Computed values

Crystal; Space group; Functional; Formation energy [eV per atom]
Y4Si2PO8Cl; P2_1/m; r2SCAN; -3.2